DFT results

| crystal | symmetry | method | result |
|---|---|---|---|
| intermetallic Y₂AgGa₉ | #123 | r2SCAN | field gradient Vzz (Y) 0.47 ×10²¹ V/m²; field gradient's asymmetry (Y) 0.00; field gradient Vzz (Ag) 1.06 ×10²¹ V/m²; field gradient's asymmetry (Ag) 0.00 |
| BaCoZnP | P4/nmm | r²SCAN+rVV10 | magnetisation 0.067 T; spin polarisation at Fermi level 24 % |
| K2NaUCl6 | P21/c | r²SCAN+U | nearest neighbours (U–Cl) 2.76 Å; nearest neighbours (Na–Cl) 2.80 Å; nearest neighbours (K–Cl) 3.14 Å |
| Yb2Cu2In | P4/mbm | r2SCAN | elastic constant (C11) 83.5 GPa; elastic constant (C12) 51.6 GPa; elastic constant (C13) 52.7 GPa; elastic constant (C33) 70.0 GPa; elastic constant (C44) 42.0 GPa; elastic constant (C66) 36.6 GPa |
| intermetallic HfZrFeRu | #216 | r2SCAN | wavelength (dip in reflectance) 660 nm; reflectance (dip in reflectance) 48 % |
| kawazulite (Bi₂Te₂Se) | - | r²SCAN+rVV10 | electron mass (in the ab plane) 0.10 m_e; electron mass (along c) 0.29 m_e |
| BeGeCl₄ | #63 | r²SCAN+rVV10 | energy above hull 61 meV/atom; cohesive energy 3.47 eV/atom; density 2.58 g/cm³ |
| iron vanadium selenide (FeVSe₂) | #115 | r²SCAN+rVV10 | mean Bader charge (Fe) 0.46 e; mean Bader charge (V) 1.18 e; mean Bader charge (Se) -0.82 e |
| MgSnTe2 | P3m1 | r²SCAN+rVV10 shifted to the HSE06 gap | refractive index at long wavelengths 3.16; electronic permittivity 10.0; refractive index at 589 nm 3.97; birefringence at long wavelengths 0.117; birefringence at 589 nm 0.426; onset of direct absorption at 1 per μm 1.85 eV |
| intermetallic Zr₃Nb₂Ir₃ | #193 | r2SCAN | permittivity at 633 nm (ε1) 4.5; permittivity at 633 nm (ε2) 26 |
| CsAs2Se3 | Pnma | r²SCAN+rVV10 | energy above hull 0.0 meV/atom; cohesive energy 3.06 eV/atom; density 4.69 g/cm³ |
| Y2NiCoO6 | R-3 | r²SCAN+U | bulk over shear modulus 3.06; longitudinal sound speed 6.51 km/s; transverse sound speed 3.10 km/s; mean sound speed 3.49 km/s; Debye temperature 473 K; minimum lattice thermal conductivity 1.5 W/(m K) |
| Hf₃NiIr₂Ga₂Al | #38 | r2SCAN | unscreened plasma energy of free electrons 1.88 eV; least unscreened plasma energy over polarisations 0.96 eV; lowest plasmon 17.64 eV; sunlight absorbed by an opaque piece 46 %; daylight through a 10 nm film 23 %; width of hyperbolic range 0.00 eV |
| intermetallic Ba₂PdBi₂ | #12 | r²SCAN+rVV10 | interband ε2 (0.5 eV) 25; interband ε2 (0.75 eV) 16; interband ε2 (1 eV) 14; interband ε2 (1.25 eV) 11; interband ε2 (1.5 eV) 9.7; interband ε2 (2 eV) 11 |
| yttrium platinum aluminum germanide (YPtAl₄Ge₂) | #166 | r2SCAN | mean interband ε2 from 800 to 2500 nm 15 |
| ThNiSiH | #156 | r2SCAN | plasma frequency 3.71 eV; rms Fermi velocity 4.40 ×10⁵ m/s; resistivity times mean free path 17.2 ×10⁻¹⁶ Ω m²; lowest plasma frequency 3.14 eV; highest plasma frequency 4.65 eV; resistivity times mean free path along best axis 11.2 ×10⁻¹⁶ Ω m² |
| SrMg5Pt2 | Immm | r2SCAN | permittivity at 633 nm (ε1) -12; permittivity at 633 nm (ε2) 11 |
| magnesium iridium palladium boride (MgIrPd₂B) | #123 | r2SCAN | states at Fermi level with spin-orbit coupling 0.10 per eV per atom |
| intermetallic Sc₃Ir₂Cu | #123 | r2SCAN | absorption of a small sphere in water (400 to 700 nm) 22 μm²/μm³; absorption of a small sphere in water (700 to 1350 nm) 4.7 μm²/μm³ |
| intermetallic Zr₄Ru₂In₅ | #10 | r2SCAN | electrons per atom (filled shells, Zr 4d) 3.0; band centre from the Fermi level (filled shells, Zr 4d) -2.12 eV; electrons per atom (filled shells, Ru 4d) 7.3; band centre from the Fermi level (filled shells, Ru 4d) -2.51 eV; electrons per atom (filled shells, In 5s) 1.1; band centre from the Fermi level (filled shells, In 5s) -5.77 eV |
| lanthanum silver arsenide (LaAgAs₂) | #42 | r2SCAN | mean Bader basin volume (La) 21.7 Å³; mean Bader basin volume (Ag) 18.4 Å³; mean Bader basin volume (As) 25.6 Å³ |
| K2PbTeO6 | R3 | r2SCAN | electron density of states mass 0.54 m_e; effective density of conduction states at 300 K 9.9e+18 per cm³; distance to the next conduction band 2.85 eV; hole mass 19 m_e; hole density of states mass 30 m_e; effective density of valence states at 300 K 4.1e+21 per cm³ |
| intermetallic V₃Rh₄Zn | #51 | r2SCAN | net moment 0.00 μB/atom |
| Ca2NiRuGe2 | P-4m2 | r2SCAN | states at the Fermi level 0.56 per eV per atom |